According to PBEsol, La$_{8}$Zn (110) (I4/mmm) (22.6 Å film) has a surface energy σ of 0.82 J m⁻².